r2SCAN+rVV10 run on C8H7NO3S (P21/m, #11) finished: electron effective mass for density of states calculations = 5.9 mₑ, effective density of states for electrons at room temperature = 3.6e+20 cm^-3, E_CB2 − E_CB1 = 0.21 eV, hole effective mass = 5.9 mₑ, DOS effective mass m*_DOS (holes) = 7.4 mₑ, effective density of states for holes at room temperature = 5e+20 cm^-3
r2SCAN run on BiCu2O2(AsO4) (Pnma) finished: electron effective mass for density of states calculations = 10 mₑ, effective density of states for electrons at room temperature = 8.4e+20 cm^-3, separation between the lowest conduction band and the next one of the same spin = 0.00 eV, hole effective mass = 3.9 mₑ, DOS effective mass m*_DOS (holes) = 3.8 mₑ, effective density of states for holes at room temperature = 1.8e+20 cm^-3
r2SCAN run on Ho2S3 (Pnma, #62) finished: electron effective mass for density of states calculations = 0.45 mₑ, effective density of states for electrons at room temperature = 7.7e+18 cm^-3, E_CB2 − E_CB1 = 0.90 eV, hole effective mass = 0.75 mₑ, DOS effective mass m*_DOS (holes) = 0.82 mₑ, effective density of states for holes at room temperature = 1.9e+19 cm^-3
r2SCAN run on Al2O3 (C2/m, #12) finished: electron effective mass for density of states calculations = 0.43 mₑ, effective density of states for electrons at room temperature = 7.1e+18 cm^-3, E_CB2 − E_CB1 = 2.71 eV, hole effective mass = 2.2 mₑ, DOS effective mass m*_DOS (holes) = 4.0 mₑ, effective density of states for holes at room temperature = 2e+20 cm^-3
r2SCAN run on PaTh4O10 (I4/m, #87) finished: electron effective mass for density of states calculations = 4.1 mₑ, effective density of states for electrons at room temperature = 2.1e+20 cm^-3, separation between the lowest conduction band and the next one of the same spin = 0.15 eV, energy separation to the opposite-spin conduction band minimum = 0.23 eV, hole effective mass = 7.1 mₑ, DOS effective mass m*_DOS (holes) = 4.2 mₑ
r2SCAN+rVV10 run on Rb6SrCl8 (Fm-3m) finished: electron effective mass for density of states calculations = 0.46 mₑ, effective density of states for electrons at room temperature = 7.9e+18 cm^-3, E_CB2 − E_CB1 = 1.02 eV, hole effective mass = 8.0 mₑ, DOS effective mass m*_DOS (holes) = 14 mₑ, effective density of states for holes at room temperature = 1.3e+21 cm^-3
r2SCAN run on PuLi2Na3O6 (C2/m, #12) finished: electron effective mass for density of states calculations = 6.3 mₑ, effective density of states for electrons at room temperature = 4e+20 cm^-3, separation between the lowest conduction band and the next one of the same spin = 0.02 eV, energy separation to the opposite-spin conduction band minimum = 0.17 eV, hole effective mass = 3.8 mₑ, DOS effective mass m*_DOS (holes) = 5.2 mₑ
r2SCAN run on KH2PO4 (P-1, #2) finished: electron effective mass for density of states calculations = 0.52 mₑ, effective density of states for electrons at room temperature = 9.5e+18 cm^-3, E_CB2 − E_CB1 = 2.18 eV, hole effective mass = 14 mₑ, DOS effective mass m*_DOS (holes) = 14 mₑ, effective density of states for holes at room temperature = 1.4e+21 cm^-3